Computed values

| Compound | Symmetry | System | lab value | Functional | Remark | Result |
|---|---|---|---|---|---|---|
| monoclinic Gd2Ni2O5 | C2/c, No. 15 | - | - | r2SCAN | - | shear modulus 62 GPa; Young's modulus 164 GPa |
| Pb3GeO8 | Immm | - | - | hybrid HSE06, at 300 K with vibrations | - | volume at 300 K with vibrations by HSE06 12.78 Å³ per atom |
| orthorhombic BaNb2O6 | Pmma, No. 51 | - | BaNb2O6 (orthorhombic): density = 5.44 g/cm³ (298 K) | r2SCAN | - | density 5.48 g/cm³; energy above competing phases 36 meV/atom; cohesive energy 6.61 eV/atom |
| Tl2Mn3Te6 | C2/m | (001) surface | - | r2SCAN | - | work function 3.81 eV |
| tetragonal CaMnC | P42/nnm, No. 134 | - | - | r2SCAN | - | density 3.39 g/cm³; energy above competing phases 203 meV/atom; cohesive energy 4.26 eV/atom; states at Fermi level 0.37 per eV per atom |
| orthorhombic Y2ZrO5 | Pnma, No. 62 | - | - | Boltzmann equation in the hybrid HSE06 | - | share of the lattice thermal conductivity that is tunnelling between modes at 300 K by the Boltzmann equation in HSE06 10.77 %; ratio of the lattice thermal conductivity in HSE06 at 300 K in the best direction to that in the worst 1.34; lattice thermal conductivity in HSE06 at 300 K in the worst direction 5.46 W/(m K); mean width of the phonons, as a share of their frequency, in HSE06 at 300 K 2.0 %; mean lattice thermal conductivity at 300 K by the Boltzmann equation in HSE06 6.35 W/(m K) |
| cubic Pm2O3 | Ia-3, No. 206 | start: HSE06 | - | GW (G₀W₀@HSE06) | 4f levels left out | computed band gap 6.07 eV |
| AgBi3 | Imm2 | - | - | r2SCAN | - | volume 29.6 Å³ per atom |
| monoclinic Cu2Mg(PO4)2 | P21/c, No. 14 | - | - | harmonic phonons (r²SCAN+U, with PBEsol+U's Born charges) | - | lowest optical phonon at Γ (negative if imaginary) by r2SCAN+U 71 cm⁻¹; highest phonon at Γ without the LO shift by r2SCAN+U 1129 cm⁻¹; lowest phonon among the waves that double the cell (negative if imaginary) by r2SCAN+U 45 cm⁻¹; most imaginary phonon (negative, or 0 if there is none) by r2SCAN+U 0 cm⁻¹; top of the phonon spectrum by r2SCAN+U 1191 cm⁻¹; mean phonon frequency by r2SCAN+U 472 cm⁻¹ |
| La2InO | Cmcm | - | - | r2SCAN | - | density 7.03 g/cm³; energy above competing phases 123 meV/atom; cohesive energy 5.05 eV/atom; states at Fermi level 0.44 per eV per atom |
| monoclinic ScSe2 | C2/m, No. 12 | temperature: 300, mass of: Sc, mass: 300.0 | - | Boltzmann equation in r²SCAN, with Sc's mass set to 300 | - | mean lattice thermal conductivity at 300 K by the Boltzmann equation in r2SCAN, with one element's mass changed 4.09 W/(m K); lattice thermal conductivity in its best direction at 300 K by the Boltzmann equation in r2SCAN, with one element's mass changed 5.37 W/(m K); lattice thermal conductivity in its worst direction at 300 K by the Boltzmann equation in r2SCAN, with one element's mass changed 1.88 W/(m K); ratio of the best direction's lattice thermal conductivity to the worst's at 300 K by the Boltzmann equation in r2SCAN, with one element's mass changed 2.86; mean lattice thermal conductivity with one isotope of each element at 300 K by the Boltzmann equation in r2SCAN, with one element's mass changed 4.13 W/(m K); mean width of the phonons, as a share of their frequency, at 300 K by the Boltzmann equation in r2SCAN, with one element's mass changed 1.65 % |
| hexagonal Gd3ZnAlS7 | P63, No. 173 | - | - | r2SCAN | - | formation energy -1.88 eV per atom |
| tetragonal TiTa | P4/nmm, No. 129 | - | - | PBEsol | - | bulk modulus 149 GPa |
| triclinic Ag5Au4Sn | P-1, No. 2 | - | - | r2SCAN | - | magnetic moment 0.00 μB per atom |
| monoclinic Zr2Ni2P3 | C2/m, No. 12 | - | - | r2SCAN | - | width of the hyperbolic range of photon energy 0.00 eV; chroma C* 1; lightness L* 74; redness a* 0.00; yellowness b* 1.4; least plasma energy over polarisations 2.53 eV |
| CaPd4Ge2 | P42/mnm | - | - | r2SCAN | - | formation energy -0.68 eV per atom |
| rhombohedral Te4O9 | R-3, No. 148 | - | - | G0W0 with the Bethe-Salpeter equation (from r²SCAN) | estimated for the indirect exciton, with the direct one at 3.83 eV | computed optical gap by G0W0 and the Bethe-Salpeter equation 3.66 eV |
| trigonal Zr6ON2(11-22) | P-31m, No. 162 | - | - | r2SCAN | - | work function 3.12 eV |
| orthorhombic V5Cr(110) | Cmmm, No. 65 | - | - | r²SCAN+rVV10 | - | surface energy 3.01 J/m² |
| FeGaAl | Pmmm | - | - | r²SCAN+DMFT at 600 K with a fixed double counting, paramagnetic, from the conductivity under 0.5 eV | - | plasma energy of the conductivity under 0.5 eV by DMFT 4.09 eV |
| monoclinic Bi2O3 | - | - | - | the Bethe-Salpeter equation for an X-ray absorption spectrum (on r²SCAN's bands) | at one of O's 3 sites | cross-section at the first peak of the O K edge by the Bethe-Salpeter equation 2.12 Mb |
| Ti3SnO8 | Cmmm | - | - | r2SCAN | without LO-TO splitting | highest zone-center phonon 797 cm⁻¹ |
| monoclinic AlNbO4 | P2/c, No. 13 | - | - | DD-r²SCANH with spin-orbit coupling | - | computed band gap 5.55 eV |
| GaNb3N4 | Pm-3m | - | - | r2SCAN | - | bulk modulus 275 GPa |
| hexagonal Y2NiZnSi2 | P-6m2, No. 187 | spin-orbit: if heavy | - | r2SCAN | - | resistivity at 300 K of a square wire 8 nm wide in r2SCAN, with any correction for spin-orbit coupling 77.7 μΩ cm |
| hexagonal InZr3N2 | P63/mmc, No. 194 | - | - | PBEsol | - | bulk modulus 170 GPa |
| monoclinic NiFeS4 | P21/c, No. 14 | element: S | - | r2SCAN | - | mean screening shift of S 2p3/2 0.15 eV |
| tetragonal Zr2Ni | I4/mmm, No. 139 | - | - | r2SCAN | - | width of the hyperbolic range of photon energy 0.00 eV; chroma C* 4; lightness L* 81; redness a* 0.00; yellowness b* 4; least plasma energy over polarisations 3.71 eV |
| La2Ni5C3 | P4/mbm | - | - | r2SCAN | - | formation energy -0.32 eV per atom |
| orthorhombic Nb3C2 | Fddd, No. 70 | - | - | r²SCAN+rVV10 | - | shear modulus 122 GPa; Young's modulus 313 GPa |
| rhombohedral In6TeO12 | R-3, No. 148 | - | - | HSE06 | - | computed band gap 2.98 eV |
| Sc3Cu2Ga | P-3m1 | - | - | r2SCAN | - | volume 17.6 Å³ per atom |